Computed values

Calculations on a Zn atom (bonded to 4 O; 3.92 Å from the defect) at an O vacancy (charge +2; the missing O was bonded to 4 In; nearest metals In at 2.4 Å, In at 2.6 Å, In at 2.6 Å, In at 2.7 Å and Ga at 3.8 Å) in amorphous In-Ga-Zn-O (In:Ga:Zn = 3:2:1) with LAK on r2SCAN geometries (remark: such values missed their lab check; a learned potential made the glass) yield a quadrupole coupling C_Q of ⁶⁷Zn of 17.5 MHz.
With HSE06 on r2SCAN geometries, we obtain for an H atom (neighbours Zn at 1.63 Å (which has 3 O), Zn at 2.13 Å (3 O), In at 2.16 Å (5 O); nearest O at 2.63 and 2.78 Å) at an O vacancy holding one H (charge 0; as H on metal; the missing O was bonded to 1 In, 1 Ga and 2 Zn; nearest metals Zn at 1.7 Å, In at 2.1 Å, Ga at 2.3 Å, Zn at 2.4 Å and In at 3.4 Å) in a-InGaZnO4 (cooling rate 270 K/ps) (remark: not checked against measurements; a learned potential made the glass; it may ionize in a larger cell; this form is never the stable one in HSE06) an isotropic ¹H hyperfine coupling of 131 MHz, a principal ¹H hyperfine value (smallest in size) of 124 MHz, a principal ¹H hyperfine value (middle in size) of 126 MHz and a principal ¹H hyperfine value (largest in size) of 143 MHz.
Calculations on the B_Al defect in Al2MgO4 spinel (μi = μi(pure element) for every species) with rev-vdW-DF2 with HSE06 band edges (remark: not checked against measurements) yield a formation energy with Fermi level in mid gap of 4.29 eV and a most stable charge with Fermi level in mid gap of 0.00 e.
With harmonic transition-state theory on rev-vdW-DF2, we obtain for the elementary step SiN* → N* + Si* on the Ni-terminated (100) surface of δ-phase Ni2Si in the b < a < c axis setting (remark: this method missed its lab check on barriers; the surface itself rearranges) a log10 of the backward rate constant in s⁻¹ (300 °C, per site at unit coverages) of 7.9.
With r2SCAN+rVV10, we obtain for a freestanding (101)-oriented HfO2 thin film 8 cation layers thick, cut from the ferroelectric orthorhombic Pca2_1 phase (spontaneous polarization along c, positive termination gains 1 Cl⁻ and negative termination gains 1 H⁺, both per 36 Å²) (remark: not checked against measurements) a change from the bulk in the spacing between cation layers 7 and 8 (counted from the polarization's positive face) of -11.0 %.
With HSE06 (partly with r2SCAN force constants) + T-matrix and Boltzmann transport, we obtain for the Ge_Al defect in zinc-blende AlP (space group F-43m) (defect charge +1, concentration 1e20 cm⁻³, carrier-phonon scattering not included) (remark: the same calculation in r2SCAN missed its lab check on dopants that give free carriers; the defect's scattering is probably a little low) a reduction of the lattice thermal conductivity at 300 K of 38 % and an added thermal resistivity at 300 K of 5.9 m K/kW.
With PBE0-D3(BJ)/SMD//B3LYP-D4 with 12 explicit outer waters, we obtain for the formation of [Si(C6H6O7)(OH)2(H2O)] and H2O from [Si(OH)4] and C6H8O7 in aqueous solution (ligand, in any protonation state: citrate) (remark: not checked against measurements, and ωB97M-V/SMD's mean absolute error on binding constants is 1.8 log units) a log10 of the equilibrium constant at 25 °C of -0.2.
Calculations on SiMe3(NMe2) adsorbed on bare Ru(0001) (coverage 0.99 per nm², intact) with rev-vdW-DF2 (remark: the same calculation in r2SCAN+rVV10 missed its lab check) yield an adsorption energy (negative if bound) of -1.15 eV.
With r2SCAN+rVV10, we obtain for a Cl atom (in Cl3Hf; bonded to Hf; accepting an H bond from N; one of 3 alike) of the adsorbed product of the step N-H* + HfCl4 → N-HfCl3* + HCl on fully NH-covered TiN(111), with NH on the N sites that continue the bulk lattice (surface concentration Γ = 1.08 nm⁻²) (remark: an idealized termination; the product may have lower forms) a bond length Cl-Hf of 2.41 Å, a hydrogen-bond length from H to its acceptor (accepted from N) of 2.24 Å and a height above the adsorbate-free surface's top heavy atom of 2.9 Å.
Calculations on the dissociation step *W(C2H4)Cl4 → *WCl4 + *C2H4 on the (110) facet of W with r2SCAN+rVV10//rev-vdW-DF2 (remark: this method puts whole depositions too far uphill) yield a reaction energy (each species adsorbed separately) of -0.49 eV.
Calculations on the step in which adsorbed AlH(CH3)2Br and adsorbed ScBr2 react to give adsorbed Al(CH3)2Br and adsorbed ScHBr2 on Al/Sc-terminated Al3Sc(111) with r2SCAN+rVV10//rev-vdW-DF2 (remark: the same calculation in rev-vdW-DF2 missed its lab check; the saddle is only one stage's, and another may be higher; the barrier may be too low, as DFT didn't follow the whole path; DFT didn't follow the whole path; the top lies below the separated reactants or products) yield an activation barrier from the separately adsorbed reactants of -0.04 eV.
With ωB97M-V/SMD//B3LYP-D4, we obtain for the first transition state in the aqueous cleavage of the Si-N bond of Si(NH2)2F-NHSiH3 (a cluster model of silicon nitride) by OH⁻ (no further explicit waters, etchant at 1 mol/L, associative path; at this point: Si-O forms) a Si-N Wiberg bond order (bond to the leaving group) of 0.75, an intrinsic atomic orbital charge on the central Si of 1.83 e, an intrinsic atomic orbital charge on the leaving N of -1.20 e and a Si-O Wiberg bond order (forming bond) of 0.11.
Calculations on B on the Si sublattice at the (101) twin in C54 TiSi2 (1.24 at./nm² of solute, a < b < c) with r2SCAN meta-GGA (remark: not checked against measurements) yield a segregation energy from the same sort of site in bulk TiSi2 (negative if bound) (most stable site) of -0.76 eV.
Calculations on the reaction cyclo[CH(O)CH2CH2CHCHCH]* → chd* + O* on Mo(110) (chd: 1,3-cyclohexadiene) with optB88-vdW//rev-vdW-DF2 (remark: not checked against measurements) yield a reaction energy (each species adsorbed separately) of -1.32 eV.
With r2SCAN+rVV10//rev-vdW-DF2, we obtain for CH3C(CH3)N on Co/Si-terminated CoSi(100) (remark: the same calculation in rev-vdW-DF2 missed its lab check; the slab's lower magnetic state isn't used) a formation energy (against CH4(g), NH3(g) and H2(g)) of 2.05 eV.
With LAK, we obtain for H_O in the Mo(110)/a-Al2O3/Mo(110) stack (distance to the outermost electrode plane 8.8 Å, interface 1, in am-Al2O3, coordination 3 Al, sheet density 8.9×10¹³ cm⁻²) (remark: one site in one model; the defect moves or rebonds away from this site) a charge state at the electrode's Fermi level of 1 e.
Calculations on the gas-phase reaction [In(NEtMe)3]2 → 2 In(NEtMe)3 with a collision-limit estimate on PBE0-D3(BJ) (remark: not checked against measurements) yield a log10 of an upper bound on the high-pressure rate constant in s⁻¹ (200 °C) of 2.0, a log10 of an upper bound on the high-pressure rate constant in s⁻¹ (300 °C) of 5.5 and a log10 of an upper bound on the high-pressure rate constant in s⁻¹ (400 °C) of 7.9.
With DFT-LDA, we obtain for a stack of 5 WSe2 monolayers arranged as AbA BaB AcA BaB AbA (site order: bottom to top, uppercase = anion) (remark: not checked against measurements) a lattice constant (fixed at the lone layer's) of 3.252 Å, an electrostatic potential step (vacuum above minus below) of 0.0 mV and an out-of-plane 2D polarization (positive upward) of 0.000 pC/m.
With r2SCAN meta-GGA, we obtain for an O atom (bonded to 1 In and 2 Ga; 3.38 Å from the defect) at interstitial H (charge -1; as a hydroxyl; nearest metals In at 2.6 Å, In at 2.6 Å, Zn at 2.7 Å, In at 2.8 Å and In at 2.8 Å) in amorphous In-Ga-Zn-O (In:Ga:Zn = 4:1:1) (remark: such values missed their lab check; a learned potential made the glass; metals trap two of the electrons, and in HSE06 such forms are almost never as stable as charge +1) a quadrupole coupling C_Q of ¹⁷O of 5.11 MHz and a field-gradient asymmetry η of 0.62.
With r2SCAN+rVV10//rev-vdW-DF2, we obtain for CH3CHCHC on Ir(211) (remark: the same calculation in rev-vdW-DF2 missed its lab check) a formation energy (against CH4(g) and H2(g)) of 2.64 eV.
With r2SCAN+rVV10, we obtain for the band of the Mo-Cl stretch of Cl bonded to Mo (mixed with the skeletal bend at Mo bonded to Cl and three O; one mode per cell) at the reacting site after the step O-H* + MoO2Cl2 → O-MoO2Cl* + HCl on OH/H-terminated Ge(100)-(2×1) (one of each per dimer, all OH on the same side of the dimer row) (slab model with a cell area of 1.3 nm²) (remark: the product may have lower forms) a mean length of the stretching bonds of 2.304 Å, a Cartesian force constant between the bond's two atoms (along the bond) of 13.0 eV/Å² and a share of the named motion in the band of 56 %.
With r2SCAN on r2SCAN+rVV10 geometries, we obtain for an O atom (in C2H7O2Si; bonded to H and O; accepting an H bond from O, donating an H bond to O) of the adsorbed product of the step O-SiMe2(NMe2)* + H2O2 → O-SiMe2(OOH)* + HNMe2 (earlier: SiMe2(NMe2)2 binds at O-H and loses NMe2 as HNMe2) on α-cristobalite SiO2(101) with 4.9 single silanols per nm² (coverage 0.61 per nm²) (remark: the product may have lower forms; less sure, as electrons probably drifted into a level that the hole pulls down) a Bader charge of O (with the core hole, counting its charge) of -0.47 e and an adsorbate's gain of Bader electrons with the core hole (which overstates the charge transfer) of 0.11.
With ωB97M-V//ωB97X-D3(BJ), we obtain for the gas-phase reaction between MoO2Br2 and SiF2 yielding the insertion product MoO2(SiBrF2)Br a Eckart tunneling factor at the highest transition state (100 °C) of 1, a Eckart tunneling factor at the highest transition state (200 °C) of 1, a Eckart tunneling factor at the highest transition state (300 °C) of 1 and a Eckart tunneling factor at the highest transition state (400 °C) of 1.
Calculations on the silyl-transfer reaction Ti(CH3)Cl3 + Si2H6 → Ti(SiH3)Cl3 + SiH3CH3 in the gas phase with transition-state theory with Eckart tunneling on r2SCAN-D4//ωB97X-D3(BJ) (remark: not checked against measurements; a lower saddle may exist) yield a log10 of the rate constant in cm³ molecule⁻¹ s⁻¹ (100 °C, high-pressure limit) of -35.1, a log10 of the rate constant in cm³ molecule⁻¹ s⁻¹ (200 °C, high-pressure limit) of -31.0, a log10 of the rate constant in cm³ molecule⁻¹ s⁻¹ (300 °C, high-pressure limit) of -28.2 and a log10 of the rate constant in cm³ molecule⁻¹ s⁻¹ (400 °C, high-pressure limit) of -26.3.